Simulation summary

a-InGaZnO₄ (6.9 OH/nm²), C atom (in C2H6Al; bonded to 3 H and Al; one of 2 alike) of reacted AlMe3 (split into C2H6Al (on O) and CH3 (on Ga)), at a coverage of 0.86/nm² by HSE06 ΔSCF on r2SCAN+rVV10 geometries (remark: its lab check passed, but had no case like this; one small patch, and a learned potential made the glass; the surface is metastable, as it has a lower form; other products may be lower) -> C 1s core-level binding energy (CLBE, from the surface's pre-adsorption vacuum level, aligned to one measured peak) 288.27 eV
CH₂ on CH₃-covered, Al-terminated θ-CuAl₂(001) (CH₃ coverage 4.1 nm⁻²), supercell area of 1.46 nm² by RPBE//rev-vdW-DF2 (remark: the same calculation in rev-vdW-DF2 missed its lab check on clean surfaces; the surface itself rearranges) -> formation energy with CH₄(g) and H₂(g) as reference states 0.42 eV, change in adsorption energy relative to the clean surface (positive = weaker binding) -0.15 eV
substrate-free ZrO₂ film 6 cation layers thick, cut parallel to the (101) plane of the tetragonal P42/nmc crystal, indexed on a 3.6 × 3.6 × 5.2 Å cell, bare, doped with 1 La for Zr and 1 interstitial H per 45 Å² cell, dopants in the middle layers by r2SCAN+rVV10 (remark: not checked against measurements) -> dopant solution energy (H₂O and hexagonal La₂O₃ consumed, monoclinic ZrO₂ formed) 0.282 eV per La, size of the change in the vacuum-level discontinuity caused by doping 0.33 eV
polar orthorhombic (Pca21) HfO₂ with Gd on 6.25% of the cation sites and compensating vacancies on 1.56% of the O sites, (001) thin film under +2% epitaxial strain, equal biaxial, one Hf₃₀Gd₂O₆₃ SQS supercell, single-domain, Cartesian 1 along the longest lattice vector of the polar cell, 3 along +P with fluorite as the zero of polarization by r2SCAN+rVV10 (remark: not checked against measurements) -> piezoelectric stress constant e33 -2.04 C/m2, piezoelectric stress constant e31 -2.82 C/m2, piezoelectric stress constant e32 -1.80 C/m2, piezoelectric stress constant e15 -0.56 C/m2, piezoelectric stress constant e24 0.40 C/m2
SnSe₂/In₂S₃ heterobilayer with polar α-In₂Se₃-type In₂S₃, SnSe₂ (1×1) on the four-coordinate face of the polar monolayer (1×1), the latter strained to match and polarized toward the interface by optB86b-vdW (remark: not checked against measurements) -> VBM relative to the vacuum level above -5.664 eV, CBM energy referenced to the top-surface vacuum level -5.380 eV
Ag_6 adsorbed on NH-for-N substituted TiN(111) (the next N layer fully replaced by NH), lowest-energy isomer identified, without surface reaction by DFT-PBEsol (remark: the same calculation in r2SCAN+rVV10 missed its lab check; a larger cell may hold a lower, longer shape; an idealized termination) -> average adatom–adatom binding energy per atom of the cluster, isolated-adatom reference (positive = attractive) 1.10 eV, E_detach (one atom to an isolated adatom) 1.55 eV, energy per atom relative to the bulk metal 1.28 eV, Eb/n relative to isolated gas-phase atoms (positive = bound) 1.81 eV, splitting energy into 4-atom + 2-atom adsorbed clusters 1.56 eV, splitting energy into 3-atom + 3-atom adsorbed clusters 1.55 eV
tantalum(III) nitride [P-6m2, no. 187], isolated 0.51 nm thick (10-10) slab, asymmetric slab of 4 atomic layers, Ta-terminated top surface, T = 300 K, transport along [0001] by RPBE on rescaled r2SCAN geometries (remark: not checked against measurements; a lower magnetic state may have been missed) -> ballistic Landauer conductance per unit width at μ − EF = -0.2 eV 6.86 G₀/nm, ballistic Landauer conductance per unit width at μ − EF = -0.1 eV 5.32 G₀/nm, ballistic Landauer conductance per unit width at μ − EF = +0.1 eV 4.39 G₀/nm, ballistic Landauer conductance per unit width at μ − EF = +0.2 eV 4.57 G₀/nm
t-Hf₀.₅Zr₀.₅O₂:Fe (P42/nmc) with 18.8% Fe on the cation sublattice and 4.69% charge-compensating V_O on the O sublattice, 0 GPa, Hf₁₃Zr₁₃Fe₆O₆₁ quasirandom supercell, single configuration by DFT (LDA) (remark: not checked against measurements; the tetragonal cell is distorted, and is tetragonal only on average) -> smallest of the three pseudocubic lattice parameters 5.010 Å, pseudocubic lattice parameter bpc, with apc ≤ bpc ≤ cpc 5.021 Å, maximum pseudocubic lattice parameter 5.077 Å
an isolated pair of neutral Co and Mo atoms, lowest electronic state found, head-on collision, by centre-of-mass energy by scalar-relativistic CCSD(T) (remark: not checked against measurements; less sure, as one determinant describes the pair poorly) -> internuclear separation at closest approach for E = 1 eV 1.693 Å
4H-SiC [P63mc], Si on C's site next to a vacancy of C, 4H polytype, charge -1, spin 1/2, on the quasi-cubic site of C and the quasi-cubic site of C, about C1 symmetry, nucleus: Si with 4 C at 1.87 to 1.89 Å, 3.17 Å from the atom with the most spin by DD-PBE0 on HSE06 geometries (remark: the isotropic part lacks core polarization) -> A_iso(²⁹Si) -16.6 MHz, anisotropic part b of the silicon-29 hyperfine interaction (where A∥ = a + 2b) -0.42 MHz
gaseous ZnH(tBu)⁻, doublet, anion of: (tert-butyl)hydridozinc by ωB97X-D3(BJ) (remark: the ion is at best metastable) -> zinc–hydrogen distance (centre to ligand) 1.633 Å, zinc–carbon distance (centre to ligand) 2.062 Å, bond angle ∠(C–Zn–H) 127 °
amorphous In-Ga-Zn oxide (In:Ga:Zn = 2:1:1), O atom (neighbours Ga at 1.82 Å (which has 4 O), In at 2.08 Å (5 O), In at 2.23 Å (6 O); 3.39 Å from the defect) at an O vacancy (charge 0; the missing O was bonded to 3 In and 1 Zn; nearest metals Zn at 1.7 Å, In at 1.8 Å, In at 2.2 Å, In at 2.6 Å and Zn at 3.5 Å) by r2SCAN with a full core hole (remark: such values missed their lab check; a learned potential made the glass) -> O K-edge absorption onset shift relative to the same atom without the defect -0.28 eV, O K-edge XANES centroid shift (same atom, with defect minus without) 0.06 eV
a (001) superlattice of rutile TiO2 and SiO2, 7 and 1 cation planes in turn, stress-free, space group C2/m, the ideal rutile cell's axes a ≤ b by PBEsol on r2SCAN+rVV10 geometries (remark: this method missed its lab check) -> optical dielectric constant along the a axis 6.78, optical dielectric constant along the b axis 6.78, high-frequency dielectric constant along c 8.08
Ca-doped BaTiO₃ perovskite (2 Ca replacing Ba per 8 f.u.), stress-free P4mm structure, one SQS configuration by DD-PBE0 on r2SCAN+rVV10 geometries (remark: not checked against measurements) -> computed band-gap energy 3.40 eV
gas-phase dissociative electron attachment e⁻ + ZrF3(NMe2) → ZrF3 + NMe2⁻ by ωB97M-V//ωB97X-D3(BJ) (remark: not checked against measurements) -> thermodynamic threshold (T = 0 K) 3.38 eV
reaction TaCp(CO)4(g) + 4 SiH2I2(g) → TaSi2(s) + 2 SiI4(g) + 5/2 C2H4(g) + 4 CO(g) + 3/2 H2(g) by r2SCAN+rVV10//rev-vdW-DF2 (remark: this method missed its lab check, putting depositions too far uphill) -> reaction energy without zero-point or thermal corrections 2.30 eV, ΔG at 200 °C with each gas at 1 bar -0.77 eV, ΔG at 300 °C with each gas at 1 bar -1.41 eV, ΔG at 400 °C with each gas at 1 bar -2.04 eV